Calculated properties

Crystal & Space group & Method & Result \\
\hline
SmZn$_{2}$Ge$_{2}$ & I4/mmm, #139 & PBEsol, quasi-harmonic to first order & PBEsol coefficient of linear thermal expansion (CLTE) at 300 K, averaged over the three axes 17.2 ppm/°C; mean linear CTE (300–1000 K, PBEsol) 17.7 ppm/°C; average Grüneisen parameter at 300 K (PBEsol) 1.98; thermal pressure coefficient αK_T at 300 K (PBEsol) 4.31 MPa/K \\
BaHgSe$_{2}$ & Cmc2$_{1}$, #36 & vdW-DF-cx & formation enthalpy -1.17 eV atom⁻¹ \\
Sc$_{2}$ZnSn & Fm$\bar{3}$m, #225 & DFT-r2SCAN & formation enthalpy -0.49 eV atom⁻¹ \\
Pb$_{2}$MgTeO$_{6}$ & R3, #146 & DFT-HSE06 & computed band gap 3.97 eV \\
LiTe$_{2}$ & P$\bar{3}$m1, #164 & DFT-r2SCAN & density 5.56 g/cc; E$_{hull}$ (compound itself excluded from the hull) 342 meV/atom; cohesive energy 2.29 eV atom⁻¹; density of states at the Fermi level 0.59 per eV per atom \\
RbReO$_{2}$Cl$_{4}$ & P1, #1 & r2SCAN+rVV10 & formation enthalpy -1.46 eV atom⁻¹ \\
Ca$_{2}$ZnGa$_{2}$ & Cmcm, #63 & DFT-r2SCAN & hyperbolic window width ΔE 0.00 eV; C* value in CIELAB colour space 12; L* value 84; CIELAB a* 0.00; CIELAB yellow-blue coordinate b* 12; smallest eigenvalue of the plasma frequency tensor 1.29 eV \\
NdOs$_{2}$BeB & F222, #22 & DFT-r2SCAN & density 11.38 g/cc; density of states at the Fermi level 0.669 per eV per atom \\
BaAg$_{2}$As$_{4}$ & I4/mmm, #139 & r2SCAN+rVV10 & formation enthalpy -0.27 eV atom⁻¹ \\
Rb2LiGdCl6 & Fm-3m & r2SCAN+rVV10 & formation enthalpy -2.46 eV atom⁻¹ \\
Ta$_{3}$Se$_{2}$ & I4/mmm, #139 & phonons alone in PBEsol, at 300 K & electron mean free path λ (300 K) 6.9 nm \\
SrMgGe$_{2}$O$_{6}$ & C2/c, #15 & DFT-r2SCAN & net magnetic moment μ 0.00 Bohr magnetons per atom \\